Calculated properties

Formula	Case	Theory	Remark	Result
pristine Ru(0001)	reaction HfCp(NMe2)3 → Hf(C5H5)(NMe2)2* + NMe2* (HfCp(NMe2)3 = (cyclopentadienyl)tris(dimethylamido)hafnium) at a full inhibitor layer of ethanol (bound by EtOH → C2H5O* + ½ H2; 5.7 per nm²), less one molecule per cell,, 1.57 nm² periodic slab model	optB88-vdW//r2SCAN+rVV10	not checked against measurements; a product has no bond to the surface, and might desorb; the inhibitors move aside, over an unknown barrier	reaction energy with the products still adsorbed, referenced to the separated reactants -1.16 eV
cyclo[C(CHC)CCCHCHCH](ads) + O(ads) → cyclo[C(CC)CCCHCHCH](ads) + OH(ads) on Mo(321)	-	rev-vdW-DF2	not checked against measurements	ΔEr (each adsorbed species calculated separately) 0.59 eV